Calculated properties

CH3CH2O adsorbed on Pt(111) by RPBE//rev-vdW-DF2 (remark: the same calculation in rev-vdW-DF2 missed its lab check) -> formation energy referenced to gas-phase CH4, H2O and H2 3.15 eV
CoSi2 (cobalt disilicide) (Fm-3m, No. 225), fluorite structure, (111)[11-2] shear, other stress components relaxed by RPBE (remark: past the first instability in r2SCAN) -> shear component of the Cauchy stress at an imposed shear strain of 21% 14.3 GPa, shear component of the Cauchy stress at an imposed shear strain of 24.5% 15.8 GPa, shear component of the Cauchy stress at an imposed shear strain of 28% 16.8 GPa, shear component of the Cauchy stress at an imposed shear strain of 31.5% 17.6 GPa, shear component of the Cauchy stress at an imposed shear strain of 35% 17.1 GPa
HfO2:(Sr,Nb) in the polar Pca2₁ phase, on 3.12% and 6.25% of cation sites respectively, zero stress, single Hf29Nb2SrO64 SQS cell, homogeneous polarization switching with polar and spacer layers interchanged by LDA (remark: the same calculation in r2SCAN+rVV10 missed its lab check; another path to the same state is lower; real films switch at far lower fields) -> theoretical intrinsic coercivity from the steepest slope of the polarization-reversal path, forward 18.0 MV/cm, intrinsic coercive field for backward switching, from the steepest slope of the energy path 17.1 MV/cm
SiCl4 adsorbate on delta-Ni2Si(100) indexed with b < a < c, Ni termination, precovered with CO at 5.7 nm⁻², simulation cell of 1.05 nm² in the surface plane by RPBE//rev-vdW-DF2 (remark: the same calculation in rev-vdW-DF2 missed its lab check on clean surfaces) -> adsorption energy E_ads (negative = bound) 0.41 eV
amorphous ternary oxide containing indium and zinc in a mole ratio of 1 to 1, O atom (bonded to 4 In; 3.34 Å from the defect) at an O vacancy with one H 2.3 Å away (charge -1; as H on metal; the missing O was bonded to 1 In and 3 Zn; the metals nearest to the vacant site are In at 1.5 Å, Zn at 1.7 Å, Zn at 1.9 Å, Zn at 2.4 Å and Zn at 3.4 Å) by HSE06 on r2SCAN geometries (remark: such values missed their lab check; a learned potential made the glass; it may ionize in a larger cell; metals trap two of the electrons, and in HSE06 such forms are almost never as stable as charge +1) -> nuclear quadrupole coupling constant C_Q of ¹⁷O -2.20 MHz
amorphous multicomponent oxide with In, Ga and Zn cations in a mole ratio of 2:1:1, In atom (bonded to 5 O; 3.89 Å from the defect) at an O vacancy holding two H (charge 0; as two H on metals; the missing O was bonded to 1 In, 2 Ga and 1 Zn; nearest metals Ga at 1.7 Å, Zn at 1.8 Å, In at 2.2 Å, Ga at 3.1 Å and In at 3.7 Å) by r²SCAN (remark: not checked against measurements; a learned potential made the glass; with the core hole its sign may differ) -> initial-state In 1s core-level binding energy shift relative to the In average in the defect-free film 0.23 eV, initial-state In 1s core-level binding energy shift relative to the same atom in the defect-free structure -0.17 eV
gaseous CH2CN, name: cyanomethyl radical by G0W0@ωB97X-D3(BJ)//ωB97X-D3(BJ) (remark: not checked against measurements) -> binding energy of occupied level 1, counted from the highest, with levels of like energy grouped 10.4 eV, binding energy of occupied level 2, counted from the highest, with levels of like energy grouped 12.8 eV, binding energy of occupied level 3, counted from the highest, with levels of like energy grouped 13.1 eV, binding energy of occupied level 4, counted from the highest, with levels of like energy grouped 13.5 eV, binding energy of occupied level 5, counted from the highest, with levels of like energy grouped 13.9 eV, binding energy of occupied level 6, counted from the highest, with levels of like energy grouped 14.2 eV
O vacancy in the vicinity of the a-InGaZnO4/a-SiO2 interface, d_int = 0.1 Å (in a-SiO2, from interface #2) by HISS (remark: one site in one model; a metastable level in HSE06; a nearby site is lower; a lower state of another sort isn't counted; the same calculation in HSE06 missed its lab check) -> E_t − E_v (+2/+1), a-InGaZnO4 3.23 eV
vacant Ga site near the interface of pseudomorphic Al0.5Ga0.5N on GaN(0001), 6.2-Å depth in GaN relative to interface 1, (0001) (Ga-polar) GaN face adjoining Al0.5Ga0.5N, bonded to 4 N atoms by HISS (remark: one site in one model; the same calculation in HSE06 missed its lab check) -> disproportionation energy U_eff for 2 D^q → D^(q+1) + D^(q−1), q = -1 0.47 eV, disproportionation energy U_eff for 2 D^q → D^(q+1) + D^(q−1), q = -2 0.43 eV
bilayer of GaSe-type GaInS2 (S-Ga-In-S from the bottom) on HfSe2 with its upper layer shifted 7/12 of the cell's long diagonal from AbC CbbC stacking, sites lettered bottom to top, anions in capitals, strained to a common lattice, AbC AccA at 1/3 by r2SCAN+rVV10 (remark: not checked against measurements) -> energy relative to AbC AccA stacking 16.43 meV per unit cell, d_int (distance between the layers' facing atomic planes) 3.245 Å, potential step (top vacuum minus bottom vacuum) -398.0 mV
BN (boron nitride) (P63mc, No. 186), wurtzite phase, under pure shear stress on the (0001) plane in the [2-1-10] direction by r²SCAN -> strain perpendicular to the slip plane at a shear strain of 1.4% 0.0 %, strain perpendicular to the slip plane at a shear strain of 3.5% 0.0 %, strain perpendicular to the slip plane at a shear strain of 7% 0.1 %, strain perpendicular to the slip plane at a shear strain of 10.5% 0.3 %, strain perpendicular to the slip plane at a shear strain of 14% 0.5 %, strain perpendicular to the slip plane at a shear strain of 17.5% 0.8 %
gaseous P(NMe2)2, name: bis(dimethylamido)phosphorus by G0W0@ωB97X-D3(BJ)//ωB97X-D3(BJ) (remark: not checked against measurements) -> binding energy of occupied level 1, counted from the highest, with levels of like energy grouped 6.3 eV, binding energy of occupied level 2, counted from the highest, with levels of like energy grouped 8.1 eV, binding energy of occupied level 3, counted from the highest, with levels of like energy grouped 8.6 eV, binding energy of occupied level 4, counted from the highest, with levels of like energy grouped 9.6 eV, binding energy of occupied level 5, counted from the highest, with levels of like energy grouped 10.3 eV, binding energy of occupied level 6, counted from the highest, with levels of like energy grouped 10.6 eV
Ga on Al's site near the interface of Al2O3 on GaN(0001), 4.8 Å into the amorphous Al2O3 from interface 1, the Ga face, (0001), of GaN against Al2O3, at a site bonded to 4 O by r²SCAN (remark: one site in one model; one charge is only metastable; the same calculation in HSE06 missed its lab check) -> ε(-1/-2) − E_VBM, GaN 2.51 eV
single Pd atom inserted into an amorphous SiN:H network with 20 at.% H, E_F − E_VBM = E_g/2 by r²SCAN (remark: not checked against measurements; the glass is a bond-switching model; the guest binds to a flaw of the glass in some cells) -> ground-state charge state 0.00 e
Ag-doped Σ9 (114)[1-10] symmetric tilt grain boundary in fcc Cu, substitutional solute on the Cu site, 0.92 atoms nm⁻² by PBEsol + Landauer transport (remark: the same calculation in r2SCAN missed its lab check on pure metals' clean boundaries; a lower structure may exist; may not be converged) -> increase in resistance-area product over the clean boundary 0.003 fΩ m², area-normalized resistance 0.121 fΩ m², mean electron reflection probability 12.1 %, area-normalized Landauer conductance 0.9985 ×10¹⁵ S/m²
the aqueous cleavage of the Si-Si bond of Si(OH)3-SiH2SiH3 (a cluster model of silicon) by HF, 3 further explicit waters, etchant at 1 mol/L, associative path by DLPNO-CCSD(T)/CBS//B3LYP-D4 plus ωB97M-V/SMD solvation (remark: this method missed its lab check) -> ΔG(separated reactants → reactant complex) at 25 °C 22.6 kJ mol⁻¹, Gibbs free energy of the first transition state (Si-F bond formation) relative to the separated reactants at 25 °C 62.5 kJ mol⁻¹, free energy of intermediate 1 (adduct) at 25 °C with respect to the separated reactants 43.2 kJ mol⁻¹, Gibbs free energy of TS2 (Si–Si bond cleavage) relative to the separated reactants at 25 °C 75.2 kJ mol⁻¹, Gibbs energy of the 2nd intermediate with respect to the infinitely separated reactants at 25 °C (bond ruptured, new group attached to the centre) 54.9 kJ mol⁻¹, ΔG(TS3, 2 H transfers) vs. separated reactants at 25 °C 59.2 kJ mol⁻¹
CH3/Rh(111) with 1.9 EtCp nm⁻² preadsorbed, simulation cell of 1.57 nm² in the surface plane by rev-vdW-DF2 (remark: this method missed its lab check on clean surfaces) -> adsorption energy E_ads (negative = bound) -1.99 eV
an extra Ir atom in amorphous TiSi2O6, charge -1, Fermi level at mid-gap, mean over cells' lowest sites by PBEsol on r2SCAN geometries (remark: not checked against measurements; a learned potential made the glass; the glass settled further in some cells) -> insertion energy relative to bulk Ir 4.66 eV, insertion energy relative to an isolated Ir atom -3.72 eV
the reaction Ir(Me-amd)(CO)2* → Ir(CO)2* + Me-amd* on Ir(111) precovered with 11.2 Al per nm², 1.61 nm² cell, Me-amd: N,N'-dimethylacetamidinate by rev-vdW-DF2 (remark: this method missed its lab check on clean surfaces' barriers; the surface itself rearranges; an adsorbed state may be short-lived; the search may have missed a lower arrangement of the layer) -> E_TS − E_IS, with the adsorbed reactant as initial state 0.12 eV
m-zirconium oxide, substitutional Y impurity at the Zr site (Y_Zr), spin magnetic moments of 2 and 1 μB in charge states +1 and 0, respectively, metastable in charge state 0 by HSE06 (remark: the same atoms are lower as another defect; the host also self-traps holes; from an extrapolated curve; such barriers missed their lab check, and real ones can be far lower) -> classical activation energy for hole capture at charge 0, from the CC diagram 0.11 eV, Marcus barrier for hole capture in charge state 0 0.12 eV
amorphous multicomponent oxide with In, Ga and Zn cations in a mole ratio of 3:2:1, In atom (with a share of the trapped electrons; neighbours O at 2.10, 2.15, 2.20 and 2.30 Å; nearest metal In at 2.84 Å; 2.21 Å from the defect) at an O vacancy holding one H (charge -1; as H on metal; the missing O was bonded to 1 In, 1 Ga and 1 Zn; nearest metals Zn at 1.9 Å, Ga at 1.9 Å, In at 2.2 Å, Ga at 3.2 Å and In at 3.7 Å) by r²SCAN (remark: a learned potential made the glass; metals trap two of the electrons, and in HSE06 such forms are almost never as stable as charge +1) -> s-electron gain inside the atomic sphere vs. the same atom with no defect 0.12
amorphous In-Ga-Zn oxide (In:Ga:Zn = 4:2:3), O atom (bonded to 2 In and 2 Ga; to 2 In and 1 Ga without the defect; 2.90 Å from the defect) at an O vacancy holding one H (charge -1; as H on metal; the missing O was bonded to 1 In, 1 Ga and 2 Zn; nearest metals Ga at 1.7 Å, Zn at 1.9 Å, Zn at 1.9 Å, In at 2.6 Å and Ga at 3.2 Å) by LAK on r2SCAN geometries (remark: such values missed their lab check; a learned potential made the glass; metals trap two of the electrons, and in HSE06 such forms are almost never as stable as charge +1) -> nuclear quadrupole coupling constant C_Q of ¹⁷O 2.55 MHz
(100) face of germanium in the 2×1 reconstruction, with each dimer passivated by one OH and one H and OH confined to one side of the row, etch step (*Ge)2(*GeH)Ge(OH) + HF(g) + HF(g) → (*Ge)(*GeH)GeF(OH) + *GeH + HF(g) (HF breaking the Ge-Ge back bond, with a second HF as the proton's relay), Ge with initial-state bonds to O at 1.80 Å and to Ge at 2.44, 2.45 and 2.52 Å, 2.44 Å bond cleaving, in a 1.28 nm² cell by HSE06-D3(BJ)//r2SCAN+rVV10 with a ωB97M-V cluster correction (remark: r2SCAN+rVV10 missed its lab check on barriers; the relay never takes the proton) -> intrinsic activation barrier (referenced to the adsorbed reactants) 2.22 eV, saddle-point energy relative to the separated-reactant asymptote 0.68 eV, activation energy of the reverse reaction starting from the adsorbed products 1.27 eV
zircon (ZrSiO4), complex of a substitutional F impurity at the O site and H at an interstitial site (F_O–H_i), charge +1, spin 1/2, about C1 symmetry, nucleus: O with 1 Si at 1.62 Å and 2 Zr at 2.13 to 2.27 Å, 2.27 Å from the atom with the most spin by HSE06 (remark: this charge is never the stable one) -> ¹⁷O principal hyperfine coupling constant (smallest in magnitude) -0.96 MHz, intermediate-magnitude principal value of the ¹⁷O hyperfine tensor 2.73 MHz, ¹⁷O principal hyperfine coupling constant (largest in magnitude) 3.09 MHz, core-polarisation term of the isotropic ¹⁷O HFCC 0.32 MHz